Simulation summary

formula & symmetry & method & remark & energy relative to the I-42d structure [meV/atom] \\
\hline
copper aluminum selenide & P4$_{2}$/m & rev-vdW-DF2 & doubtful: it includes the strain energy of another functional's geometry & 121.9 \\
CuInS2 & R3m & AM05 & doubtful: it includes the strain energy of another functional's geometry & 65.47 \\
silver aluminium diselenide & P3m1 & DFT (PBEsol) & - & 46.02 \\
CuAu-type copper indium ditelluride & - & DFT (PBEsol) & - & 4.11 \\
AgAlS2 & P3m1 & WC & - & 28.33 \\
silicon(IV) selenide & I4/mcm & SCAN & doubtful: it includes the strain energy of another functional's geometry & 2.95 \\
germanium disulphide & P4$_{2}$/nmc & r²SCAN+D3(BJ) & - & 27.73 \\
CdI2-type silicon(IV) sulfide & - & HSE06+D3(BJ) & doubtful: it includes the strain energy of another functional's geometry & 43.15 \\
AISe & P3m1 & PBEsol+D3 & doubtful: it includes the strain energy of another functional's geometry & 84.98 \\
copper indium selenide & P3m1 & hybrid DFT (HSE06) & doubtful: it includes the strain energy of another functional's geometry & 76.17 \\